DFT results

Task: estimate the PET-OMat-S+D3(BJ) (machine-learned potential) result for a neutral Mg vacancy in CdI2-type MgI2 (P-3m1) (27-atom cell, I-rich).
Answer: defect formation energy 0.46 eV

Q: What does LDA give for the neutral bismuth self-interstitial in BiSbSeTe2 (Cm) (pure-element reservoirs, 30-atom supercell) (remark: doubtful: it includes the strain energy of another functional's geometry)?
A: The defect formation energy is 1.89 eV.